DFT results

HSE06 on r²SCAN geometries predicts that an O atom (bonded to 2 In and 1 Ga; to 3 In and 1 Ga without the defect; 2.78 Å from the defect) at an O vacancy holding one H (charge -1; as H on metal; the missing O was bonded to 3 In and 1 Ga; nearest metals In at 1.7 Å, Ga at 2.2 Å, In at 2.2 Å, Ga at 2.5 Å and Ga at 3.5 Å) in amorphous In-Ga-O with In:Ga = 2:1 (remark: such values missed their lab check; a learned potential made the glass; metals trap two of the electrons, and in HSE06 such forms are almost never as stable as charge +1) has a C_Q (e²qQ/h) of ¹⁷O of 4.72 MHz.